DFT results

According to PBE0-D3(BJ) on r²SCAN+rVV10 geometries, the reaction Si-O + NH3 → Si-NH2 + H-O of one molecule with one Si-O bond in a-HfSiO₄ (scission of a representative 1.62 Å bond, with 4 O around the attacked silicon and 2 Si subtending 138° at the leaving oxygen) (remark: barely checked against measurements; a learned potential made the glass; other bonds change too; probably about 0.2 eV too low, to judge by coupled cluster on molecules; the search is unsure in glasses with a metal) has a TS energy (relative to the isolated molecule and bare glass) of 2.24 eV. At the r²SCAN on r²SCAN+rVV10 geometries level, the reaction As-Se + NH3 → As-NH2 + H-Se of one molecule with one As-Se bond in a-As₂Se₃ (scission of a representative 2.5 Å bond, with 3 Se around the attacked arsenic and 2 As subtending 88° at the leaving selenium) (remark: barely checked against measurements; a learned potential made the glass; probably about 0.2 eV too low, to judge by coupled cluster on molecules; the attacked bond doesn't fully break) shows a TS energy (relative to the isolated molecule and bare glass) of 1.52 eV and a ΔE‡ relative to the molecule's lowest minimum beside the bond of 1.25 eV. At the HSE06-D3(BJ)//r²SCAN+rVV10 with a ωB97M-V cluster correction level, the reaction O-H* + SiH3(NiPr2) → O-SiH3* + HNiPr2 (first ligand exchange) on dried amorphous SiO2, with strained, exposed Si and 1.4 free OH per nm² (simulation cell of area 1.45 nm²) (remark: r2SCAN+rVV10 missed its lab check on barriers; one patch of a glass that a learned potential made) shows a TS energy relative to isolated reactants of -0.65 eV, a reverse barrier height measured from the adsorbed product state of 0.93 eV and an effective barrier with desorption included (largest climb from any state to a later one along the reaction path) of 0.72 eV. According to HSE06-D3(BJ)//r²SCAN+rVV10, the etch step (*N)TiF3 + HCl(g) → *NH + TiClF3(g) (HCl breaking the last Ti-N back bond; once the site has reacted with 2 HF; Ti in place of the reacting Si atom; the site also has a dative bond to *NH; the site also has a dative bond to *NH2) on β-Si₃N₄(0001) surface with 6.0 NH₂ groups and 6.0 NH groups per nm² (in-plane cell area of 1.50 nm²) (remark: r2SCAN+rVV10 missed its lab check on barriers; a higher saddle may lie on the way; a lower path may exist; the reference surface relaxed to a lower form) has a TS energy relative to isolated reactants of 3.06 eV and an activation energy of the reverse reaction starting from the adsorbed products of 3.21 eV. At the rev-vdW-DF2 on r²SCAN+rVV10 geometries level, the reaction Zn-O + H2 → Zn-H + H-O of one molecule with one Zn-O bond in a-InGaZnO₄ (at one 1.99 Å bond picked for a low product, with the attacked Zn bonded to 4 O, and the leaving O to 1 Ga, 1 Zn and 1 In at angles of 100° and 116° to the bond) (remark: barely checked against measurements; a learned potential made the glass; other bonds change too; probably about 0.2 eV too low, to judge by coupled cluster on molecules; the search is unsure in glasses with a metal; reducing the cations instead may be far more favourable; includes a lasting rearrangement of the glass) shows a TS energy (relative to the isolated molecule and bare glass) of 1.33 eV. At the r²SCAN on r²SCAN+rVV10 geometries level, the reaction Si-O + HBr → Si-Br + H-O of one molecule with one Si-O bond in amorphous SiOCN containing 11 atomic percent hydrogen (modeled as Si₄₀O₄₀N₁₈C₁₀H₁₄) (mean of representative bonds, n = 3) (remark: barely checked against measurements; the glass is a bond-switching model; probably about 0.2 eV too low, to judge by coupled cluster on molecules; many such bonds gave no path; at some sites the attacked bond doesn't fully break; at some sites the search may have missed a lower form; at some sites a higher saddle may lie on the way) shows a TS energy (relative to the isolated molecule and bare glass) of 2.48 eV and a ΔE‡ relative to the molecule's lowest minimum beside the bond of 2.18 eV. At the r²SCAN+rVV10 level, the reaction Si-H + NH3 → Si-NH2 + H2 of one molecule with one Si-H bond in a-Si:H supercell of composition H₁₂Si₁₀₈ (hydrogen atomic fraction 10%) (mean of representative bonds, n = 3) (remark: barely checked against measurements; a learned potential made the glass; some cells of the glass have a lower form; probably about 0.2 eV too low, to judge by coupled cluster on molecules) shows a TS energy (relative to the isolated molecule and bare glass) of 1.25 eV. According to PBE0-D3(BJ) on r²SCAN+rVV10 geometries, the reaction Si-CH3 + H2S → Si-SH + CH4 of one molecule with one Si-CH3 bond in organosilicate glass (SiCOH) with one methyl group to each Si (modelled as Si22C22O33H66) (at one 1.84 Å bond picked for a low transition state, with the attacked Si bonded to 3 O and 1 C, and the leaving C to 3 H and 1 Si at angles of 111°, 111° and 112° to the bond) (remark: barely checked against measurements; the glass is a bond-switching model; probably about 0.2 eV too low, to judge by coupled cluster on molecules) has a TS energy (relative to the isolated molecule and bare glass) of 1.92 eV and a ΔE‡ relative to the molecule's lowest minimum beside the bond of 2.39 eV. According to r²SCAN+rVV10, the reaction In-O + NH3 → In-NH2 + H-O of one molecule with one In-O bond in amorphous In2O3 (at one 2.15 Å bond picked as typical, with the attacked In bonded to 5 O, and the leaving O to 4 In at angles of 99°, 102° and 107° to the bond) (remark: barely checked against measurements; a learned potential made the glass; other bonds change too; probably about 0.2 eV too low, to judge by coupled cluster on molecules; the search is unsure in glasses with a metal; the attacked bond doesn't fully break) has a TS energy (relative to the isolated molecule and bare glass) of 2.41 eV. According to rev-vdW-DF2 on r²SCAN+rVV10 geometries, the reaction Ge-Se + HCl → Ge-Cl + H-Se of one molecule with one Ge-Se bond in amorphous GeSe2 (at one 2.4 Å bond picked for a low product, with the attacked Ge bonded to 4 Se, and the leaving Se to 2 Ge at an angle of 79° to the bond) (remark: barely checked against measurements; a learned potential made the glass; probably about 0.2 eV too low, to judge by coupled cluster on molecules; the highest of 3 saddles) has a TS energy (relative to the isolated molecule and bare glass) of 0.33 eV and a ΔE‡ relative to the molecule's lowest minimum beside the bond of 0.76 eV. According to r²SCAN+rVV10, the reaction Si-N + CH3OH → Si-OCH3 + H-N of one molecule with one Si-N bond in amorphous SiBCN with 8% H (modelled as Si28B24N54C8H10) (at one 1.77 Å bond picked for a low transition state, with the attacked Si bonded to 3 N and 1 C, and the leaving N to 1 H, 1 B and 1 Si at angles of 108° and 146° to the bond) (remark: barely checked against measurements; the glass is a bond-switching model; other bonds change too; this glass's gap and easiest reactions may be those of defects; probably about 0.2 eV too low, to judge by coupled cluster on molecules) has a TS energy (relative to the isolated molecule and bare glass) of -0.19 eV and a ΔE‡ relative to the molecule's lowest minimum beside the bond of 0.13 eV. At the PBE0-D3(BJ) on r²SCAN+rVV10 geometries level, the reaction Si-O + HBr → Si-Br + H-O of one molecule with one Si-O bond in H-free amorphous silicon oxycarbide with 9 at.% C (Si₄₂C₁₀O₆₄ model) (at one Si–O–Si linkage of 92°, 1.65 Å breaking bond selected for a low-energy saddle point, target Si bonded to 3 O and 1 C, leaving O to 2 Si) (remark: barely checked against measurements; the glass is a bond-switching model; probably about 0.2 eV too low, to judge by coupled cluster on molecules; the highest of 2 saddles) shows a TS energy (relative to the isolated molecule and bare glass) of -0.04 eV and a ΔE‡ relative to the molecule's lowest minimum beside the bond of 0.52 eV. At the r²SCAN+rVV10 level, the reaction Sn-O + NH3 → Sn-NH2 + H-O of one molecule with one Sn-O bond in a-SnO₂ (attack at the Sn of one SnO6 unit, 2.04 Å bond picked for low final-state energy, leaving O shared by 2 Sn with a bridging angle of 141°) (remark: barely checked against measurements; a learned potential made the glass; other bonds change too; probably about 0.2 eV too low, to judge by coupled cluster on molecules; the search is unsure in glasses with a metal) shows a TS energy (relative to the isolated molecule and bare glass) of 0.34 eV and a ΔE‡ relative to the molecule's lowest minimum beside the bond of 0.14 eV. At the PBE0-D3(BJ) on r²SCAN+rVV10 geometries level, the reaction Ge-Se + HF → Ge-F + H-Se of one molecule with one Ge-Se bond in a-GeSe (one Ge–Se–Ge linkage of 113° picked for low TS energy, reacting bond 2.37 Å, with 2 Se and 2 Ge on the attacked Ge and 2 Ge on the leaving Se) (remark: barely checked against measurements; a learned potential made the glass; other bonds change too; probably about 0.2 eV too low, to judge by coupled cluster on molecules; the highest of 2 saddles; the attacked bond doesn't fully break) shows a TS energy (relative to the isolated molecule and bare glass) of 0.42 eV and a ΔE‡ relative to the molecule's lowest minimum beside the bond of 0.69 eV.